Calculated properties

When the (010) surface of NbMo5 (space group C2/m) (film 8.9 angstroms in thickness) is calculated with BEEF-vdW (remark: doubtful: it includes the strain energy of another functional's geometry), the surface energy γ is 2.84 J m-2.